Task: estimate the DFT-PBEsol result for the ledge along [0001] on the (10-10)-oriented surface of Co [P6_3/mmc, No. 194] (unreconstructed, terrace ending in a close pair of planes, one layer high, from the vicinal (2-1-10) surface with terraces 3.7 Å wide, lowest-energy edge termination in PBEsol, whose least coordinated atom is Co with 7 neighbours, mean over the Co atoms with 11 neighbours within 2.92 Å).
Answer: displacement u⊥ from the bulk lattice site (normal to the vicinal plane, positive outwards) 0.05 Å, mean bond strain with respect to the bulk crystal -0.4 %, centre of gravity of the occupied d states referenced to the Fermi energy -2.24 eV and local magnetic moment 1.59 μ_B

Q: What does r2SCAN+rVV10 give for an O atom (in CH2O; bonded to H and C; donating an H bond to O) of reacted HCOOH (split into CH2O (on W) and O (on W)) on W(110), with half a layer of O in threefold hollows (2×1) (coverage 0.88 per nm²) (remark: other products may be lower)?
A: The bond length d(O-H) is 0.98 Å, the bond length d(O-C) is 1.32 Å, the H···A contact length of the donated hydrogen bond (A = O) is 1.80 Å and the vertical offset Δz from the highest non-H atom of the pre-adsorption surface is 1.9 Å.

Q: What does ωB97X-D3(BJ) give for the transition state for the gas-phase protolysis reaction SiFI3 + HI → SiI4 + HF (singlet path)?
A: The breaking Si–F bond length is 1.90 Å, the Si-F Mayer bond order (breaking bond) is 0.59, the breaking H–I bond length is 2.00 Å, the H-I Mayer bond order (breaking bond) is 0.38, the bond-forming Si···I distance is 2.76 Å and the Mayer bond order of the forming Si-I bond is 0.70.

Task: estimate the HISS result for Pt on Si's site near the interface of Si3N4 on Si(001) (3.9 Å into the Si from interface 1) (remark: one site in one model).
Answer: thermodynamic transition level ε(+1/0) relative to the Si valence band maximum 0.10 eV and thermodynamic transition level ε(0/-1) relative to the Si valence band maximum 1.09 eV

Q: What does HSE06 on r2SCAN geometries give for a Ga atom (bonded to 5 O; 3.09 Å from the defect) at interstitial H (charge -1; as a hydroxyl; nearest metals Ga at 2.3 Å, Ga at 2.5 Å, Ga at 2.6 Å, Ga at 2.7 Å and Ga at 2.9 Å) in amorphous InGaO_x (In/Ga = 1/5) (remark: such values missed their lab check; a learned potential made the glass; metals trap two of the electrons, and in HSE06 such forms are almost never as stable as charge +1; includes a lasting rearrangement of the glass)?
A: The ⁷¹Ga C_Q is -19.2 MHz.

Task: estimate the LAK on r2SCAN geometries result for an In atom (bonded to 5 O; 3.99 Å from the defect) at an O vacancy holding two H (charge 0; as two H on metals; the missing O was bonded to 4 Zn; nearest metals Zn at 1.9 Å, Zn at 1.9 Å, Zn at 1.9 Å, Zn at 2.2 Å and Ga at 3.5 Å) in In-Ga-Zn oxide (amorphous, 5:1:6 metal atomic ratio) (remark: such values missed their lab check, which had only other elements; a learned potential made the glass).
Answer: QCC C_Q for In-115 199 MHz

Task: estimate the r2SCAN with a full core hole result for an O atom (neighbours Zn at 1.95 Å (which has 4 O), In at 2.12 Å (4 O), In at 2.15 Å (4 O), Zn at 2.26 Å (4 O); 2.56 Å from the defect) at an O vacancy (charge 0; the missing O was bonded to 1 In, 1 Ga and 2 Zn; nearest metals Ga at 1.6 Å, Zn at 1.7 Å, In at 2.1 Å, Zn at 2.6 Å and Ga at 3.3 Å) in In-Ga-Zn oxide (amorphous, 1:1:4 metal atomic ratio) (remark: such values missed their lab check; a learned potential made the glass).
Answer: O K-edge XAS onset shift vs. the same atom in the defect-free structure -0.45 eV and O K-edge XANES centroid shift (same atom, with defect minus without) -0.13 eV

Q: What does r2SCAN ΔSCF on HSE06 geometries give for an added F atom (bonded to 2 In at 2.10 to 2.24 Å with an angle of 111°; 0.9 Å into the amorphous InGaZnO4 from the interface) at an O vacancy with added 2 F (charge 0; at the interface) in a stack of atomistic model 2 of the all-amorphous SiO2-on-InGaZnO4 stack (remark: atoms' shifts narrowly missed their lab check; one small model of the interface)?
A: The XPS binding energy of F 1s from the valence-band edge of amorphous InGaZnO4, with single-line calibration to experiment is 682.74 eV.

Q: What does r2SCAN ΔSCF on r2SCAN+rVV10 geometries give for a surface O atom (bonded to H and Si, and to Hf of the adsorbate; 0.1 Å above the adsorbate-free surface's top heavy atom) beside the adsorbed product of the step O-Hf(NEtMe)3* + HCOOH → O-Hf(NEtMe)2(O2CH)* + HNEtMe (earlier: Hf(NEtMe)4 binds at O-H and loses NEtMe as HNEtMe) on (101) surface of α-cristobalite SiO2 with a single-silanol density of 4.9 nm⁻² (coverage 0.61 per nm²) (remark: its lab check passed, but had no case like this; the product may have lower forms)?
A: The O 1s binding energy (referenced to the vacuum level of the adsorbate-free surface, calibrated to one measured line) is 539.59 eV, the O 1s chemical shift referenced to the substrate's own O 1s line is 1.61 eV, the initial-state term of ΔEB(O 1s) relative to the substrate line is 1.33 eV and the final-state component of the O 1s CLS (referenced to the substrate line) is 0.28 eV.

Q: What does RPBE//rev-vdW-DF2 give for the elementary step Mo(NH2)(CO)4* → Mo(CO)4* + NH2* on the Mo/N termination of β-Mo2N(001) (remark: a ligand is bound by another atom than usual; the top lies below the separated reactants or products)?
A: The activation energy from the adsorbed reactant is 0.75 eV.

Q: What does ωB97M-V/SMD//B3LYP-D4 with 12 explicit outer waters give for the aqueous [Ir(C3H2O4)(H2O)4]⁺ ion (octahedral, singlet, ligand bound by 2 carboxyl O; ligand, in any protonation state: malonate)?
A: The total IAO charge on the outer water molecules is 0.50 e.

Task: estimate the DFT-r2SCAN result for an O atom (bonded to 3 In; 2.59 Å from the defect) at an O vacancy with one H 4.1 Å away (charge -1; as H on metal; the missing O was bonded to 1 In and 2 Ga; the metals nearest to the vacant site are In at 1.6 Å, In at 1.6 Å, In at 2.9 Å, In at 3.2 Å and Ga at 3.5 Å) in amorphous InGaO_x (In/Ga = 2/1) (remark: not checked against measurements; a learned potential made the glass; metals trap two of the electrons, and in HSE06 such forms are almost never as stable as charge +1; without the cell's charged background, about 0.2 eV higher per unit of positive charge; with the core hole its sign may differ).
Answer: initial-state O 1s core-level shift (CLS) from the mean O binding energy in the defect-free film -0.84 eV and change in the atom's initial-state O 1s binding energy on introducing the defect -0.26 eV

Q: What does RPBE on r2SCAN geometries give for Y impurity in VN [P-6m2, No. 187] (rich limits set by the pure elements or spontaneous vacancies, ignoring other compounds) (remark: the same calculation in r2SCAN missed its lab check; a structure wasn't relaxed in its final electronic state; this route is in doubt)?
A: The activation energy for V-vacancy-mediated diffusion at equilibrium under V-rich conditions, referenced to the most stable site is 5.53 eV and the equilibrium Ea for V-vacancy-assisted diffusion from the ground-state site, N-rich is 3.58 eV.

Q: What does DFT-HSE06 give for an O vacancy near the interface of HfO2/SiO2 on Si(110) (1.2 Å into the amorphous SiO2 from interface 1, the upper (110) face of Si against SiO2, at a site bonded to 2 Si, Fermi level at the VBM of Si, against O2 molecules) (remark: one site in one model; the defect moves or rebonds away from this site; not checked against measurements)?
A: The formation energy, charge state 0 is 5.06 eV.

Q: What does DFT-HSE06 give for the Sb(Al) defect in Ga7AlAs8 [F-43m, No. 216] (an ordered alloy) (remark: a further charge may be stable)?
A: The highest stable charge state is 2 e and the lowest stable defect charge state is 0.00 e.

Task: estimate the DD-RSH-CAM result for the Pb(Hf) defect in HfSiO4 [I4_1/amd, No. 141] (remark: a charge may not be stable).
Answer: photoluminescence linewidth at 300 K for recombination of a valence-band hole with the defect in charge state -1 0.77 eV

Q: What does DFT-r2SCAN give for an O atom (bonded to 1 Ga and 2 Zn; to 1 Ga and 3 Zn without the defect; 2.96 Å from the defect) at an O vacancy holding one H (charge +1; as H on metal; the missing O was bonded to 1 Ga and 3 Zn; nearest metals Zn at 1.9 Å, Zn at 1.9 Å, Ga at 2.4 Å, Zn at 3.0 Å and Ga at 3.4 Å) in amorphous In-Ga-Zn oxide (In:Ga:Zn = 1:3:2) (remark: such values missed their lab check; a learned potential made the glass)?
A: The ¹⁷O quadrupolar coupling constant C_Q is 4.42 MHz and the quadrupolar asymmetry is 0.83.

Q: What does RPBE on r2SCAN geometries give for Ti on V's site in V2N [P-31m] (rich limits set by the pure elements or spontaneous vacancies, ignoring other compounds) (remark: not checked against measurements)?
A: The Ti impurity formation energy in the V-rich limit, referenced to bulk Ti is -0.52 eV and the Ti impurity formation energy in the N-rich limit, referenced to bulk Ti is -1.79 eV.

Task: estimate the DFT-r2SCAN result for the Li(i) defect in Ta4N5 [I4/m, No. 87].
Answer: QTAIM atomic charge q(Li) 0.89 e, magnetic moment on the Li atom 0 μ_B, relaxation volume 1.7 Å^3 and d_min(Li-N) 2.12 Å

Task: estimate the r2SCAN molecular dynamics result for the recoil ejection of Ge from the surface of clean Si0.5Ge0.5(100) p(2x2) slab with tilted dimers (kick along the outward normal to the Ge atom, which has 3 Ge-Si bonds to the surface and lies 0.05 Å below the highest atom, 1.22 nm² cell at 0 K) (remark: not checked against measurements).
Answer: estimated outward kinetic energy Ek retained by the germanium atom after ejection by a recoil of 8.459 eV 0.64 eV

Task: estimate the LAK on r2SCAN geometries result for an In atom (neighbours O at 2.07, 2.11, 2.11, 2.18 and 2.31 Å; nearest metal In at 3.27 Å; 2.18 Å from the defect) at an O vacancy (charge +2; the missing O was bonded to 3 In and 1 Zn; nearest metals In at 2.2 Å, In at 2.4 Å, In at 2.4 Å, Zn at 2.9 Å and Ga at 3.5 Å) in In-Ga-Zn oxide (amorphous, 2:1:1 metal atomic ratio) (remark: such values missed their lab check, which had only other elements; a learned potential made the glass; includes a lasting rearrangement of the glass).
Answer: QCC C_Q for In-115 -268 MHz and quadrupolar asymmetry 0.73

Q: What does DD-PBE0 give for substitutional N on the O site in amorphous Ga-Zn-O (Ga:Zn = 1:2) (remark: a learned potential made the glass; not checked against measurements, and a related check on crystals missed)?
A: The site-to-site variation (standard deviation) of the +1/-1 defect level is 0.27 eV and the std. dev. among sites of the +1/-1 transition energy level w.r.t. the VBM is 0.29 eV.

Q: What does DD-RSH-CAM give for the Ce(Sc) defect in ScAl7N8 [Cm, No. 8] (an ordered alloy) (remark: less sure for a partly filled d or f shell; not checked against measurements)?
A: The (0/1+) thermodynamic transition level above the valence band edge is 3.55 eV and the donor ionization energy (0/1+) is 2.45 eV.

Task: estimate the PBEsol ΔSCF on r2SCAN geometries result for an Al atom (bonded to 4 O at 1.75 to 1.88 Å and 1 H at 1.80 Å; bonded to the added H; 2.8 Å into the amorphous Al2O3 from the electrode's outer plane) at H on O's site (1.5 Å into the amorphous Al2O3 from the electrode's outer plane) in a stack of W(110)/a-Al2O3/W(110) MIM structure with 6.2 added oxygen atoms per nm² (remark: atoms' shifts narrowly missed their lab check; one small model of the interface; the stack has a lower, rebuilt form; includes a wider rearrangement of the stack; atoms move off their sites; the frozen core made Al's shifts 12% off in test molecules).
Answer: Al 2p chemical shift relative to the same atom in the absence of the defect -0.25 eV, Al 2p ΔBE, initial-state part (with defect minus without, same atom) 0.01 eV and final-state term of ΔEB(Al 2p) relative to the same atom in the defect-free model -0.26 eV